First-principles data

Task: estimate the PET-MAD-S 1.6 (machine-learned potential) result for Al2MgSe4 in I-42m.
Answer: formation energy -1.15 eV/atom

Task: estimate the r2SCAN+D3(BJ)-ATM result for CaYAgS3 in C2/m.
Answer: formation energy -1.91 eV/atom